Within Stillinger-Weber (force field), Hg3S2Te (I-4m2) (remark: without LO-TO splitting) is found to have a highest Γ-point phonon frequency of 341 1/cm.